First-principles data

[HSE] WIr (#65): calculated band gap = 0.00 eV
[rVV10] HfNbSe3Te (#6): calculated band gap = 0.00 eV
[HSE] La3Pd2Si2N3(1 0 0) slab (#139), 7.7 Å thin film: calculated band gap = 0.00 eV
[LDA] LuCo2Ge2(1 0 0) slab (#139), 3.9 Å thin film: calculated band gap = 0.00 eV
[GGA-PBEsol] ScAsO4 (#63): calculated band gap = 2.81 eV
[r2SCAN+rVV10] BaMg3(10-11) slab (#194), 8.2 Å thin film: calculated band gap = 0.00 eV
[GW (G₀W₀@HSE06)] ilmenite-type CuVO3 (#148): calculated band gap = 0.87 eV
[HSE] FeCoGa(1 0 0) slab (#107), 4.3 Å thin film: calculated band gap = 0.00 eV
[LDA] AuSn5P4(1 0 0) slab (#139), 7.8 Å thin film: calculated band gap = 0.00 eV
[HSE] Pt2AgGa2 (P4/mbm), (100) surface, 7.4 Å film: calculated band gap = 0.00 eV
[GGA-PBEsol] Ti4TaAl5 (#123): calculated band gap = 0.00 eV
[SCAN+rVV10] Mg6AuBi2(10-10) slab (#189), 13.2 Å thin film: calculated band gap = 0.00 eV
[HSE] Ag2CdSiS3Se(0 1 0) slab (#8), 15.7 Å thin film: calculated band gap = 2.25 eV
[HISS] CdHg2S3(0 1 0) slab (#44), 12.4 Å thin film: calculated band gap = 1.95 eV
[HSE12s] HfO2(1 0 0) slab (#31), 3.4 Å thin film: calculated band gap = 5.89 eV; vs experiment: bulk HfO2 (phase not stated): band gap = 5.8 eV (approximate)
[r2SCAN+rVV10] CuAg2Sn3Sb3 (#146): calculated band gap = 0.00 eV
[HSE12s] Sr6Te5Se (#12): calculated band gap = 2.48 eV
[HSE12] FeCo4Ni(11-20) slab (#156), 3.7 Å thin film: calculated band gap = 0.00 eV
[HSE] TiCu2(1 0 0) slab (#63), 7.9 Å thin film: calculated band gap = 0.00 eV
[LDA] RbLi2BrCl2 (#71): calculated band gap = 4.48 eV
[GGA-PBEsol] Ba4InO(0 0 1) slab (#88), 18.0 Å thin film: calculated band gap = 0.00 eV
[HSEsol] ordered CdS0.4Se0.6 (#44): calculated band gap = 1.47 eV
[HSE] Ti5NbRu6(0 0 1) slab (#71), 6.5 Å thin film: calculated band gap = 0.00 eV
[mBJ] α-quartz GeO2 (P3121): calculated band gap = 6.17 eV; vs experiment: band gap = 6.6 eV (hexagonal, quartz type)
[SCAN+rVV10] La2Pd2SiGe3 (Amm2): calculated band gap = 0.00 eV
[GGA-PBEsol] WNiAl(1 0 0) slab (#65), 8.1 Å thin film: calculated band gap = 0.00 eV
[HSE] VW (P4/nmm), (101) surface, 8.2 Å film: calculated band gap = 0.00 eV
[r2SCAN0] Zn5In2Te4Se4 (#5): calculated band gap = 2.27 eV
[PBEsol+DMFT] V3AgS6 (#148): calculated band gap = 0.00 eV
[r2SCAN+rVV10] VCr8(1 0 0) slab (#139), 8.5 Å thin film: calculated band gap = 0.00 eV
[HISS+SOC] InGa4NAs4(0 1 0) slab (#8), 5.9 Å thin film: calculated band gap = 1.49 eV
[HSE] BaIrAlO6(11-20) slab (#149), 10.1 Å thin film: calculated band gap = 1.09 eV